Simulation summary

## Hf2Mo3Si4 [P21/c], (010) surface, 6.7 Å film
r²SCAN results
mean distance to the closest neighbouring atom: 2.511 angstrom
slab thickness d between the centres of the outermost atoms: 5.186 angstrom
minimum interatomic distance: 2.372 angstrom

## Ru-Rh-Pt compound RuRh4Pt4 [I4/mmm, tetragonal], (100) facet, 4.1 Å thick film
r²SCAN results
mean distance to the closest neighbouring atom: 2.578 angstrom
slab thickness d between the centres of the outermost atoms: 2.683 angstrom
minimum interatomic distance: 2.458 angstrom

## La-Ag-Sn compound La2AgSn2, (100)-oriented slab, ~8 Å thick, indexed on the ordered crystal's axes, outermost La replaced by Ce
GGA-PBEsol results
mean distance to the closest neighbouring atom: 3.036 angstrom
geometric thickness (center to center of the outermost atoms): 6.314 angstrom
separation between a replacement atom and the closest atom in the rest of the thin film: 3.184 angstrom

## Pt-Ni-Al compound Pt3NiAl5 [P3m1, trigonal], (11-20) facet, 6.2 Å thick film
r²SCAN results
mean distance to the closest neighbouring atom: 2.438 angstrom
slab thickness d between the centres of the outermost atoms: 4.485 angstrom
minimum interatomic distance: 2.387 angstrom

## Ba2CdAsBi(110) [Cmc2_1, orthorhombic], 18.3 Å thick film
HSE06 results
mean distance to the closest neighbouring atom: 2.959 angstrom
slab thickness d between the centres of the outermost atoms: 18.15 angstrom
minimum interatomic distance: 2.642 angstrom

## Mg-Au-Bi compound Mg2Au3Bi [P4/mmm, tetragonal], (110) facet, 9.4 Å thick film
r²SCAN results
mean distance to the closest neighbouring atom: 2.812 angstrom
slab thickness d between the centres of the outermost atoms: 7.188 angstrom
minimum interatomic distance: 2.728 angstrom

## CsK2At3 [P-3m1], (10-10) surface, 9.0 Å film
HSE06 results
mean distance to the closest neighbouring atom: 3.490 angstrom
slab thickness d between the centres of the outermost atoms: 7.529 angstrom
minimum interatomic distance: 3.372 angstrom

## Au-Ga-Sn compound Au8Ga3Sn2 [C2/m, monoclinic], (100) facet, 13.4 Å thick film
r²SCAN results
mean distance to the closest neighbouring atom: 2.593 angstrom
slab thickness d between the centres of the outermost atoms: 11.73 angstrom
minimum interatomic distance: 2.532 angstrom

## YNiSiN [P4/nmm], (100) surface, 3.6 Å film
r²SCAN results
mean distance to the closest neighbouring atom: 2.002 angstrom
slab thickness d between the centres of the outermost atoms: 2.285 angstrom
minimum interatomic distance: 1.794 angstrom

## TaCoCuAl [F-43m], (110) surface, 4.2 Å film
r²SCAN results
mean distance to the closest neighbouring atom: 2.401 angstrom
slab thickness d between the centres of the outermost atoms: 2.212 angstrom
minimum interatomic distance: 2.335 angstrom

## lithium calcium germanide (Li2CaGe) [Fm-3m, cubic], (110) facet, 6.9 Å thick film
r²SCAN results
mean distance to the closest neighbouring atom: 2.665 angstrom
slab thickness d between the centres of the outermost atoms: 5.558 angstrom
minimum interatomic distance: 2.454 angstrom

## YAlCO(11-20) [P6_3mc, hexagonal], 6.9 Å thick film
HSE06 results
mean distance to the closest neighbouring atom: 1.928 angstrom
slab thickness d between the centres of the outermost atoms: 5.134 angstrom
minimum interatomic distance: 1.727 angstrom

## Pd-Ni-Au compound Pd2NiAu [P4/mmm, tetragonal], (110) facet, 3.9 Å thick film
r²SCAN results
mean distance to the closest neighbouring atom: 2.552 angstrom

## Ru-Pt-Ni compound Ru3PtNi2 [Pmma, orthorhombic], (100) facet, 3.7 Å thick film
r²SCAN results
mean distance to the closest neighbouring atom: 2.440 angstrom
slab thickness d between the centres of the outermost atoms: 2.099 angstrom
minimum interatomic distance: 2.391 angstrom

## Ga4GeSb2Te(100) [I-42m, tetragonal], 12.1 Å thick film
HSE06 results
mean distance to the closest neighbouring atom: 2.516 angstrom
slab thickness d between the centres of the outermost atoms: 10.03 angstrom
minimum interatomic distance: 2.400 angstrom

## palladium copper phosphide (Pd7CuP2) [I4/mmm, tetragonal], (100) facet, 3.9 Å thick film
r²SCAN results
mean distance to the closest neighbouring atom: 2.387 angstrom
slab thickness d between the centres of the outermost atoms: 2.746 angstrom
minimum interatomic distance: 2.288 angstrom

## Nb-Ni compound Nb4Ni [Fmmm, orthorhombic], (010) facet, 8.6 Å thick film
r²SCAN results
mean distance to the closest neighbouring atom: 2.638 angstrom
slab thickness d between the centres of the outermost atoms: 6.495 angstrom
minimum interatomic distance: 2.508 angstrom

## RuPd5GeSi2(110) [Amm2, orthorhombic], 5.2 Å thick film
r²SCAN results
mean distance to the closest neighbouring atom: 2.354 angstrom
slab thickness d between the centres of the outermost atoms: 4.365 angstrom
minimum interatomic distance: 2.272 angstrom

## Ag2HgGeS2Te2 [Fmm2], (110) surface, 6.0 Å film
GGA-PBEsol results
mean distance to the closest neighbouring atom: 2.378 angstrom
slab thickness d between the centres of the outermost atoms: 5.952 angstrom
minimum interatomic distance: 2.179 angstrom

## La-Au-In compound LaAu2In [P6_3/mmc, hexagonal], (11-20) facet, 12.0 Å thick film
r²SCAN results
mean distance to the closest neighbouring atom: 2.960 angstrom
slab thickness d between the centres of the outermost atoms: 9.835 angstrom
minimum interatomic distance: 2.891 angstrom

## V-Fe-Pt compound V2FePt3, (010)-oriented slab, ~11 Å slab cut parallel to {110} of the tetragonal parent structure, with Co occupying the outermost Pt sites
GGA-PBEsol results
remark: doubtful
mean distance to the closest neighbouring atom: 2.510 angstrom
geometric thickness (center to center of the outermost atoms): 9.078 angstrom
separation between a replacement atom and the closest atom in the rest of the thin film: 2.414 angstrom

## Ba-Sr-Pd compound BaSr2Pd [Cmcm, orthorhombic], (001) facet, 5.2 Å thick film
r²SCAN results
mean distance to the closest neighbouring atom: 3.143 angstrom
slab thickness d between the centres of the outermost atoms: 3.790 angstrom
minimum interatomic distance: 3.095 angstrom

## Ta-Ru-Rh compound Ta6Ru5Rh [C2/m, monoclinic], (100) facet, 6.2 Å thick film
r²SCAN results
mean distance to the closest neighbouring atom: 2.656 angstrom
slab thickness d between the centres of the outermost atoms: 4.233 angstrom
minimum interatomic distance: 2.605 angstrom

## lead tin sulfide (Pb4SnS5) [I4/m, tetragonal], (100) facet, 18.6 Å thick film
HSE06 results
mean distance to the closest neighbouring atom: 2.686 angstrom
slab thickness d between the centres of the outermost atoms: 17.81 angstrom
minimum interatomic distance: 2.560 angstrom

## potassium strontium antimonide (KSrSb) [P6_3/mmc, hexagonal], (10-10) facet, 20.0 Å thick film
r²SCAN results
mean distance to the closest neighbouring atom: 3.351 angstrom
slab thickness d between the centres of the outermost atoms: 18.50 angstrom
minimum interatomic distance: 3.238 angstrom

## CsCu2Cl2I(100) [P2_1/m, monoclinic], 7.1 Å thick film
HSE06 results
mean distance to the closest neighbouring atom: 2.566 angstrom
slab thickness d between the centres of the outermost atoms: 5.614 angstrom
minimum interatomic distance: 2.317 angstrom

## HgTeCl [P-1], sheet, 1 layer
r²SCAN+D3(BJ) results
mean distance to the closest neighbouring atom: 2.613 angstrom
geometric thickness (center to center of the outermost atoms): 3.334 angstrom
unit-cell parameter a: 4.582 angstrom
unit-cell edge length b: 7.126 angstrom

## Mg-Rh-Zn compound MgRh2Zn3 [P2_1/m, monoclinic], (010) facet, 8.1 Å thick film
r²SCAN results
mean distance to the closest neighbouring atom: 2.544 angstrom
slab thickness d between the centres of the outermost atoms: 6.427 angstrom
minimum interatomic distance: 2.482 angstrom

## Ba2Ga3Si [P-6m2], (11-20) surface, 4.3 Å film
r²SCAN results
mean distance to the closest neighbouring atom: 2.738 angstrom
slab thickness d between the centres of the outermost atoms: 2.526 angstrom
minimum interatomic distance: 2.364 angstrom

## Hf4SiP(101) [P4/mcc, tetragonal], 6.0 Å thick film
r²SCAN results
mean distance to the closest neighbouring atom: 2.643 angstrom
slab thickness d between the centres of the outermost atoms: 4.590 angstrom
minimum interatomic distance: 2.561 angstrom

## Co-Pt compound Co7Pt6 [R-3m, rhombohedral], (10-11) facet, 12.1 Å thick film
r²SCAN results
mean distance to the closest neighbouring atom: 2.468 angstrom
slab thickness d between the centres of the outermost atoms: 11.41 angstrom
minimum interatomic distance: 2.298 angstrom

## Sc4FeBi [C2/c], (001) surface, 7.7 Å film
r²SCAN results
mean distance to the closest neighbouring atom: 2.567 angstrom
slab thickness d between the centres of the outermost atoms: 6.755 angstrom
minimum interatomic distance: 2.375 angstrom